Calculated properties

clean Si0.75Ge0.25(001)-2×1, gain peak (mostly the antisymmetric stretch of H bonded to two Si) in the infrared difference spectrum (after less before, reacting groups only, field normal to the surface, 20 cm-1 line width) of the step Si2H6(g) → Si2H5* + H* (at the two atoms of one dimer (bare Si and bare Si)), supercell cross-section 2.4 nm² by r2SCAN+rVV10 (remark: not checked against measurements; this method's intensities are noisy on Si and Ge, and weak ones by twofold or more; the product may have lower forms) → IR intensity gained per cell (single-line equivalent at equal height) 95 km/mol
gas-phase reaction GeCl3(NEt2) → GeCl3(NHEt) + C2H4 by transition-state theory on PBE0-D3(BJ) (remark: not checked against measurements) → log10 of the first-order rate coefficient at the high-pressure limit, in s⁻¹, at 200 °C -18.5, log10 of the first-order rate coefficient at the high-pressure limit, in s⁻¹, at 300 °C -12.9, log10 of the first-order rate coefficient at the high-pressure limit, in s⁻¹, at 400 °C -8.9
reaction C$_{2}$H$_{6}$(a) → C$_{2}$H$_{5}$(a) + H(a) on PtSi(011), Si termination, b < a < c axis convention by rev-vdW-DF2 → carbon-hydrogen distance in the activated complex (bond being broken) 1.42 Å, ν$_{imag}$ of the transition state (magnitude, slab frozen) 1176 cm^-1, net Bader charge on the adsorbate in the activated complex -0.22 e, ZPVE correction to the forward barrier height -0.14 eV
β-Si$_{3}$N$_{4}$(0001) surface terminated with 6.0 NH$_{2}$ and 6.0 NH per nm², band of the C-H stretch of CH3 bonded to N (the higher in wavenumber of 2 such; 2 modes per cell) at the reacting site after the step N-H* + SiMe3(NMe2) → N-SiMe2(NMe2)* + CH4, supercell cross-section 1.5 nm² by DFT-PBEsol (remark: not checked against measurements; the product may have lower forms; rough, from few k-points) → per-cell infrared absorption intensity summed over x and y in the surface plane 110 km/mol
Cl-modified Si(100) (10.2 Cl atoms/nm² added to the clean p(2×2) buckled-dimer surface), recoil ejection of SiCl3 from the surface, COM kick to SiCl$_{3}$ along the outward normal, 1 Si-Si bond to slab, group's Si at depth 1.03 Å from topmost atom, A$_{cell}$ = 1.18 nm², T = 0 K by HSE06 on r2SCAN geometries (remark: the same calculation in r2SCAN missed its lab check on differences between elements' cohesive energies) → neutral SiCl$_{3}$ removal energy at frozen geometry 2.49 eV
tetragonal Al$_{2}$Cu (space group I4/mcm), interstitial F, p(HF) = p(H$_{2}$) = 1 bar, assuming no compound formation by RPBE on rescaled r2SCAN geometries (remark: not checked against measurements) → log10 of the fluorine solubility (atoms per host atom) at 100 °C -4.7, log10 of the fluorine solubility (atoms per host atom) at 400 °C -4.8, log10 of the fluorine solubility (atoms per host atom) at 800 °C -4.7
bare W(110), reaction MoCl5 → MoCl4* + Cl* at a full inhibitor layer of trichloro(propyl)silane (bound by Si(nPr)Cl3 → SiC3H7* + 3 Cl*; 1.3 per nm²), less one molecule per cell,, 1.48 nm² cell, gas at 10 Pa by transition-state theory on rev-vdW-DF2//r2SCAN+rVV10 (remark: not checked against measurements; its electronic state is in doubt; other bonds change too; the inhibitors move aside, over an unknown barrier; the product can fall back, so it assumes a further step that takes 1 s; with estimated vibrations) → base-10 logarithm of the per-site net rate in s⁻¹ at 250 °C, assuming no competing reactions 4.1, base-10 logarithm of the per-site net rate in s⁻¹ at 400 °C, assuming no competing reactions 4.0, base-10 logarithm of the per-site net rate in s⁻¹ at 550 °C, assuming no competing reactions 3.8
the gas-phase dissociation Ni(CO)3(PF3) → Ni(CO)3 + PF3 by ωB97M-V//ωB97X-D3(BJ) (remark: not checked against measurements) → bond dissociation energy at 0 K 1.07 eV
wurtzite-type Al$_{0.67}$Sc$_{0.33}$N with boron substituted on 16.7% of the cation sites, (0001) growth plane, -3% biaxial strain, disorder represented by a single quasi-random Al$_{24}$Sc$_{16}$B$_{8}$N$_{48}$ supercell by DFT-r2SCAN (remark: not checked against measurements) → basal-plane static dielectric constant at fixed strain 11.03, static relative permittivity ε$_{r}$ along c at constant strain 15.85
B2 AlNi (space group Pm-3m), Al-site vanadium by DFT-r2SCAN (remark: not checked against measurements) → relaxation volume 1.0 Å^3, dE_f/dε for biaxial strain in the (001) plane, tension positive -8 meV/%, dE_f/dε (uniaxial stress ∥ [100], tensile ε > 0) -2 meV/%
OH-terminated amorphous SiO$_{2}$ (4.1 OH nm⁻²), C atom (in C8H20HfO4; bonded to 3 H and C; C-C 1.52 Å; one of 3 alike) of reacted Hf(OEt)4 (split into C6H15HfO3 (on O) and C2H5O (on Si)), coverage = 0.34/nm2 by r2SCAN on r2SCAN+rVV10 geometries (remark: one small patch, and a learned potential made the glass; the surface is metastable, as it has a lower form; other products may be lower) → Bader atomic charge q(C) in the electronic ground state 0.10 e, Q$_{Bader}$ of C (final state, incl. core-hole charge) -1.12 e, adsorbate's uptake of Bader electrons in response to core ionisation (overstates the charge transfer) 0.04, max–min spread in initial-state C 1s chemical shifts among like atoms 0.46 eV
free pair of neutral neon and manganese atoms, lowest state found, E(AB) − E(A) − E(B) by scalar-relativistic r2SCAN (remark: not checked against measurements) → interatomic potential at 1.5 Å 5.060 eV, interatomic potential at 1.6 Å 3.317 eV, interatomic potential at 1.8 Å 1.557 eV, interatomic potential at 2 Å 0.834 eV, interatomic potential at 2.2 Å 0.495 eV, interatomic potential at 2.4 Å 0.309 eV